First-principles data

| Compound | Symmetry | Theory | Result | observed |
|---|---|---|---|---|
| Sn2Mo3O8 | Cm | r2SCAN+rVV10 | density 5.72 g cm⁻³; formation energy with respect to competing phases 57 meV per atom; cohesive energy per atom 5.56 eV/atom | - |
| magnesium indium sulfide (MgIn₂S₄) | Imma | r2SCAN+rVV10 | density 4.12 g cm⁻³; formation energy with respect to competing phases -15 meV per atom; cohesive energy per atom 3.83 eV/atom | MgIn2S4 (spinel, Fd-3m): density 4.132 g/cm³ (X-ray density) |
| Sr₂NiTaO₆ | Fm-3m | r2SCAN+U | density 7.00 g cm⁻³; total DOS at the Fermi energy 0.124 per eV per atom | - |
| MgPdF₆ | R-3 | r2SCAN+rVV10 | density 4.38 g cm⁻³; formation energy with respect to competing phases -68 meV per atom; cohesive energy per atom 3.84 eV/atom | density 4.21 g/cm³ (LiSbF6 type, X-ray) |